We ran HSE06, with a core hole and no reference on AlTa3O9 (Pmc21) and found that its site-averaged oxygen 1s XPS binding energy by the HSE06 core-hole method is 526.88 eV. We ran HSE06, with a core hole and no reference on pyrochlore La2Hf2O7 (Fd-3m) and found that its site-averaged oxygen 1s XPS binding energy by the HSE06 core-hole method is 526.20 eV. When Ti3Sn7O20 (Cmmm) is calculated with HSE06, with a core hole and no reference, the site-averaged oxygen 1s XPS binding energy by the HSE06 core-hole method is 526.88 eV. We ran HSE06, with a core hole and no reference on O$_8$Sr$_2$Ti$_3$ (C2/m) and found that its site-averaged oxygen 1s XPS binding energy by the HSE06 core-hole method is 526.18 eV. We ran HSE06, with a core hole and no reference on Mg$_4$O$_5$V (C2/m) (element: O) and found that its site-averaged oxygen 1s XPS binding energy by the HSE06 core-hole method is 529.80 eV. We ran HSE06, with a core hole and no reference on Bi$_5$LaO$_9$ (Cm) and found that its site-averaged oxygen 1s XPS binding energy by the HSE06 core-hole method is 527.01 eV.